Calculated properties

K2FeC4O4 [Fddd] by HSE → theoretical max. energy gap near EF 4.732 eV, theoretical highest occupied to lowest unoccupied eigenvalue gap 4.732 eV